Simulation summary

Crystal & Space group & System & Functional & Result \\
\hline
rhombohedral NaLiGeTeO$_{6}$ & R3 & - & HSE06+BSE & median optical excitation energy 9.530 eV \\
rhombohedral CaLa$_{2}$TiO$_{6}$ & R$\bar{3}$ & on the lattice of CaLa2ZrO6 & PBEsol & median optical excitation energy 6.996 eV \\
trigonal MgSc$_{2}$SnO$_{6}$ & P$\bar{3}$m1 & - & rev-vdW-DF2 & median optical excitation energy 7.246 eV \\
Ag4C4N4Te3S & Pm & +3% biaxial strain in the (001) plane & Hartree-Fock & median optical excitation energy 13.06 eV \\
SrCaMo2O8 & I-4 & - & SCAN & median optical excitation energy 8.017 eV \\
PbMg2Cl6 & P-31m & +2.25% shear strain between [1-100] and [11-20] & r2SCAN & median optical excitation energy 9.757 eV; E$_{strain}$ 0.688 meV per atom; shearing stress 0.396 GPa \\
orthorhombic Pb$_{4}$O$_{2}$TeSe & Amm2 & - & PBEsol & median optical excitation energy 2.528 eV \\
SeO2 & P42/mbc & - & Hartree-Fock & median optical excitation energy 17.75 eV \\
cubic ScB$_{3}$N$_{4}$ & P$\bar{4}$3m & P-42m order & HSE06 & median optical excitation energy 10.41 eV \\
trigonal calcium borophosphate (CaBPO$_{5}$) & P3$_{2}$21 & - & PBEsol & median optical excitation energy 12.30 eV \\
Pb3O4 & Pbam & - & PBEsol & median optical excitation energy 5.036 eV \\
orthorhombic Ga$_{4}$PAsSb$_{2}$ & Amm2 & at 1.5 GPa & r2SCAN & median optical excitation energy 3.896 eV \\